DFT results

formula  symmetry  method  electron self-trapping energy [eV]  self-trapped electron level depth [eV]  depth of the small electron polaron state localised on titanium [eV]
RbAlTiO4  Pna21  r²SCAN+rVV10  1.13  2.42  2.42